Calculated properties

[hybrid DFT (HSE06)] an O vacancy near the interface of amorphous Al2O3 on amorphous InGaZnO4, 2.5 Å into the amorphous InGaZnO4 from interface 2, at a site bonded to 1 Ga + 2 In + 1 Zn, Fermi level at the VBM of amorphous InGaZnO4, against O2 molecules (remark: one site in one model; not converged with the cell's size; not checked against measurements): formation energy of the 0 charge state = 3.49 eV
[r²SCAN+rVV10//rev-vdW-DF2] reaction Al(EtCp)Cl2* → Al(EtCp)Cl* + Cl* on Al/Ni-terminated NiAl(110) (remark: this method puts whole depositions too far uphill): ΔE_rxn (species adsorbed separately) = 0.06 eV
[HSE06 on r²SCAN geometries] amorphous InGaZnO4 quenched at 3 K/ps, Ga atom (with a share of the trapped electrons; neighbours O at 1.88, 1.93 and 1.94 Å; nearest metal Zn at 2.40 Å; 1.53 Å from the defect) at an O vacancy holding one H (charge -1; as H on metal; the missing O was bonded to 2 In and 1 Zn; nearest metals Zn at 1.4 Å, Ga at 1.5 Å, In at 2.4 Å, Zn at 2.9 Å and Zn at 3.5 Å) (remark: such values missed their lab check; a learned potential made the glass; metals trap two of the electrons, and in HSE06 such forms are almost never as stable as charge +1): gallium-71 quadrupolar coupling C_Q = -32.3 MHz, EFG asymmetry parameter η = 0.44
[vdW-DF2] BCl3(ads) on clean Ru(0001), coverage 0.99 per nm², reacted: split into BCl2 (on Ru) and Cl (on Ru), 1 B-Cl bond opened (remark: the same calculation in r2SCAN+rVV10 missed its lab check; other products may be lower): E_ads for reactive adsorption from the gas phase (negative if exothermic) = -1.43 eV
[ωB97M(2)//PBE0-D3(BJ)] gas-phase reaction InMe2(O2CH) → InHMe2 + CO2 (remark: not checked against measurements): ΔH_298K for the reaction = 112.9 kJ mol⁻¹
[r²SCAN-D4//ωB97X-D3(BJ)] gas-phase dissociative electron attachment e⁻ + In(acac)3 → In(acac)2 + acac⁻, acac: acetylacetonato (remark: not checked against measurements): minimum energy thermochemically required for the reaction at 0 K = 1.06 eV
[r²SCAN+rVV10] TiN(111) with θ(O) = 1 at the next N sites and θ(H) = 1/3 on top of the O, reaction O-H* + SiMe3(NMe2) → O-SiMe3* + HNMe2 (SiMe3(NMe2) = (dimethylamino)trimethylsilane), cell footprint 0.93 nm²: H–N separation at the saddle point for the bond that forms = 1.02 angstrom, Si–O separation at the saddle point for the bond that forms = 1.97 angstrom, O–H separation at the saddle point for the bond that breaks = 1.80 angstrom, Si–N separation at the saddle point for the bond that breaks = 2.07 angstrom, lower bound on the magnitude of the imaginary vibrational frequency at the transition state = 77 cm-1, zero-point energy correction to the transition-state energy relative to the separated reactants = 0.20 eV
[LAK on r²SCAN geometries] amorphous indium gallium zinc oxide with an atomic ratio of In:Ga:Zn = 1:4:1, In atom (neighbours O at 2.08, 2.11, 2.14, 2.15 and 2.23 Å; nearest metal Ga at 3.08 Å; 2.6 Å from the defect) at an O vacancy (charge +1; the missing O was bonded to 3 In and 1 Ga; nearest metals Ga at 1.9 Å, In at 2.3 Å, In at 2.6 Å, In at 2.6 Å and Ga at 3.2 Å) (remark: not checked against measurements; a learned potential made the glass; the isotropic part lacks core polarization; this form is never the stable one in HSE06): isotropic hyperfine parameter a for In-115 = 154 MHz, ¹¹⁵In hyperfine interaction along the principal axis of weakest coupling = 151 MHz, ¹¹⁵In HFCC (intermediate-magnitude principal component) = 153 MHz, largest-magnitude principal value of the ¹¹⁵In hyperfine tensor = 157 MHz
[B3LYP-D4/C-PCM] the first transition state in the aqueous cleavage of the Si-C bond of Si(OH)3-CH2SiH3 (a cluster model of SiC or SiCO) by HF2⁻, 2 further explicit waters, etchant at 1 mol/L, associative path; at this point: Si-F forms: Si(central)–C(leaving) bond length = 1.857 angstrom, magnitude of the imaginary frequency ν‡ = 148 cm-1, bond-forming Si–F distance = 2.263 angstrom, angle of the bond being formed to the leaving-group bond = 84 deg
[CCSD(T)//PBE0-D3(BJ)] gas-phase reaction SiPh(OMe)3 + H2O → Si(OH)(OMe)3 + C6H6 (remark: not checked against measurements; the barrier from the reactants' complex may be much higher): enthalpy of activation at 298 K (one step, relative to separated reactants) = 154.3 kJ mol⁻¹
[harmonic transition-state theory on rev-vdW-DF2] reaction Ti(CH3CH(CH2)CH3)(N(CH3)2)2Cl* → Ti(CH3C(CH2)CH3)(N(CH3)2)2Cl* + H* on Al-terminated γ-TiAl(110) (remark: this method missed its lab check on barriers; further bonds break past the saddle): log10 of the forward rate constant in s⁻¹ at 200 °C = 1.7, log10 of the forward rate constant in s⁻¹ at 300 °C = 3.8, log10 of the forward rate constant in s⁻¹ at 400 °C = 5.2, log10 of the backward rate constant in site⁻¹ s⁻¹ at 300 °C and unit coverages = 3.5
[r²SCAN+rVV10//rev-vdW-DF2] the reaction CH3CH(CH2)CH3* → CH3CH(CH)CH3* + H* on Al/Co-terminated CoAl(110) (remark: the same calculation in rev-vdW-DF2 missed its lab check; the slab's lower magnetic state isn't used): transition-state energy relative to the adsorbed reactant = 0.30 eV
[hybrid DFT (HSE06)] PbZrO3 [Pbam], P on Zr's site: nearest-neighbor P-O distance (charge state +1) = 1.53 angstrom, displacement of P from the lattice site in charge state +1 = 0.78 angstrom, nearest-neighbor P-O distance (charge state -1) = 1.59 angstrom, displacement of P from the lattice site in charge state -1 = 0.66 angstrom
[ωB97M-V//ωB97X-D3(BJ)] gas-phase dissociation GaMe(AsH3)⁺ → GaMe + AsH3⁺ (remark: not checked against measurements): energy of dissociation at 0 K = 2.69 eV
[r²SCAN + harmonic transition-state theory on rescaled RPBE geometries and vibrations] Co [P63/mmc], N migration by the interstitial mechanism, ferromagnetic, in the fastest direction, within the (001) plane, under 1 bar of N2, as if the solution stayed dilute and no compound formed (remark: the same calculation in RPBE missed its lab check on diffusivities; this functional tends to overestimate metals' moments): log₁₀ of the permeability Φ (atoms m⁻¹ s⁻¹) at 100 °C = -10.1, log₁₀ of the permeability Φ (atoms m⁻¹ s⁻¹) at 400 °C = 2.5, log₁₀ of the permeability Φ (atoms m⁻¹ s⁻¹) at 800 °C = 8.4
[HSE06 on r²SCAN geometries] amorphous Ga-Zn oxide (Ga:Zn = 5:1), O atom (neighbours Ga at 1.88 Å (which has 4 O), Ga at 1.89 Å (3 O), Ga at 1.95 Å (5 O); 3.02 Å from the defect) at an O vacancy (charge +1; the missing O was bonded to 2 Ga and 1 Zn; nearest metals Ga at 1.9 Å, Ga at 2.0 Å, Zn at 2.5 Å, Ga at 3.0 Å and Ga at 3.2 Å) (remark: not checked against measurements; a learned potential made the glass; this form is never the stable one in HSE06): ¹⁷O isotropic hyperfine coupling constant = -67.7 MHz, smallest-magnitude principal value of the ¹⁷O hyperfine tensor = -59.0 MHz, ¹⁷O hyperfine principal value (intermediate in magnitude) = -59.3 MHz, principal value of A(¹⁷O) with the largest magnitude = -84.8 MHz